DFT results

According to r2SCAN-D4//ωB97X-D3(BJ), the gas-phase dissociation NiF(OH) → NiF + OH (remark: not checked against measurements; an electronic state is unsure) has a bond dissociation energy at 0 K of 4.35 eV. At the CCSD(T)//ωB97X-D3(BJ) level, the gas-phase dissociation InMe2(AsH3) → InMe(AsH3) + CH3 (remark: not checked against measurements) shows a bond dissociation energy at 0 K of 1.10 eV. According to PBE0-D3(BJ)//ωB97X-D3(BJ), the splitting of a free WOI molecule into neutral WI and O fragments (remark: not checked against measurements) has a bond dissociation energy at 0 K of 7.26 eV. At the r2SCAN-D4//ωB97X-D3(BJ) level, the splitting of a free BCl(NH$_2$) molecule into neutral B(NH$_2$) and Cl fragments (remark: not checked against measurements) shows a bond dissociation energy at 0 K of 4.15 eV. At the r2SCAN-D4//ωB97X-D3(BJ) level, the splitting of a free RuCl$_2$ molecule into neutral RuCl and Cl fragments (remark: not checked against measurements) shows a bond dissociation energy at 0 K of 4.22 eV. According to r2SCAN-D4//ωB97X-D3(BJ), the splitting of a free SiHF$_2$I molecule into neutral SiHF$_2$ and I fragments (remark: not checked against measurements) has a bond dissociation energy at 0 K of 3.28 eV. According to B2GP-PLYP-D3(BJ)//ωB97X-D3(BJ), the gas-phase dissociation InH2(OMe) → InH(OMe) + H (remark: not checked against measurements) has a bond dissociation energy at 0 K of 2.85 eV. At the CCSD(T)//ωB97X-D3(BJ) level, the splitting of a free MoF$_5$(NH$_2$) molecule into neutral MoF$_4$(NH$_2$) and F fragments (remark: not checked against measurements; some of this molecule's thresholds have a large triples correction) shows a bond dissociation energy at 0 K of 3.23 eV. According to CCSD(T)//ωB97X-D3(BJ), the gas-phase dissociation tBuF → tBu + F (parent molecule: tert-butyl fluoride) (remark: not checked against measurements) has a bond dissociation energy at 0 K of 4.98 eV. At the r2SCAN-D4//ωB97X-D3(BJ) level, the gas-phase dissociation AlH2(OiPr) → AlH(OiPr) + H (remark: not checked against measurements) shows a bond dissociation energy at 0 K of 3.40 eV. According to B2GP-PLYP-D3(BJ)//ωB97X-D3(BJ), the gas-phase dissociation WO2(OH)(OtBu) → WO2(OtBu) + OH (remark: not checked against measurements) has a bond dissociation energy at 0 K of 5.16 eV. According to PBE0-D3(BJ)//ωB97X-D3(BJ), the gas-phase dissociation Ta(OMe)3 → Ta(OMe)2 + OCH3 (remark: not checked against measurements; a ground state's spin is unsure) has a bond dissociation energy at 0 K of 4.70 eV.